ordered Ga₀.₅Al₀.₅P₀.₆₂₅As₀.₃₇₅ (Pmm2), neutral P interstitial, 32-atom cell, chemical potentials of the pure elements
functional: DFT-PBEsol
remark: doubtful
ΔEf: 2.8 eV

ordered W₀.₅Mo₂.₅Ir₂Pt (Pmm2), neutral Mo vacancy (site 1 of 5), 48-atom cell, chemical potentials of the pure elements
functional: MACE-MPA-0 (machine-learned potential)
ΔEf: 2.1 eV